formula  symmetry  case  functional  remark  result
TlInSeCl6  I-4  -1.6% uniaxial strain along [001]  PBEsol  -  one-third of the trace of the high-frequency dielectric tensor 5.168; directionally averaged long-wavelength refractive index 2.273
SrCaNCl  P63mc  -  LDA  -  one-third of the trace of the high-frequency dielectric tensor 4.793; directionally averaged long-wavelength refractive index 2.189; birefringence Δn (n_e − n_o) -0.108
Ga₂Te₅  I4/m, tetragonal  uniaxially strained by +1.2% along [001]  r2SCAN+D4  -  one-third of the trace of the high-frequency dielectric tensor 12.05; directionally averaged long-wavelength refractive index 3.471
SrCaMgTeO₆  Cm, monoclinic  -  HLE16  -  one-third of the trace of the high-frequency dielectric tensor 3.266; directionally averaged long-wavelength refractive index 1.807
Mg₆SSe₂Te₃  Pm, monoclinic  ε_biax = +2.4% in the (100) plane  r2SCAN+D3(BJ)-ATM  -  one-third of the trace of the high-frequency dielectric tensor 4.634; directionally averaged long-wavelength refractive index 2.153
Fr₂NaGaF₆  Fm3̄m, cubic  -  N12  -  one-third of the trace of the high-frequency dielectric tensor 2.339; directionally averaged long-wavelength refractive index 1.529; birefringence Δn (n_e − n_o) 0.000
Ag₃VSe₄  P4̄3m, cubic  -  PBEsol  doubtful  one-third of the trace of the high-frequency dielectric tensor 7.113; average lattice thermal conductivity at room temperature 2.131 W/(m·K); κ_l,avg (300 K, no isotope scattering) 2.139 W/(m·K); directionally averaged long-wavelength refractive index 2.667
PbZn₃Te₂Se₂  Cmm2, orthorhombic  -  PBEsol  doubtful  one-third of the trace of the high-frequency dielectric tensor 10.65; directionally averaged long-wavelength refractive index 3.263